Simulation summary

| compound | symmetry | case | theory | result |
|---|---|---|---|---|
| KAu(NO3)4 | P21/c | - | r²SCAN | V_zz at the K nucleus 1.12 ×10²¹ V/m²; (V_xx − V_yy)/V_zz at the K site 0.79; modulus of the potassium nuclear quadrupole coupling e²Qq/h 1.64 MHz; highest K NQR frequency 0.900 MHz |
| FeNi12Al3 | P4/mmm | - | r²SCAN | V_zz at the Fe nucleus 0.51 ×10²¹ V/m²; (V_xx − V_yy)/V_zz at the Fe site 0.00 |
| Pd3Sb | I4/mmm | recoil-free γ-ray resonance absorption by antimony-121 | r²SCAN | isomer shift at Sb nuclei (InSb standard) 0.62 mm/s; Sb quadrupole interaction eQV_zz 1.07 mm/s; V_zz at the Sb nucleus -2.45 ×10²¹ V/m²; (V_xx − V_yy)/V_zz at the Sb site 0.00 |
| BaAg2GaGe | P4/nmm | - | r²SCAN | L* value 82; CIELAB red-green coordinate a* -5; color parameter b* 25; CIE 1976 a,b chroma 26 |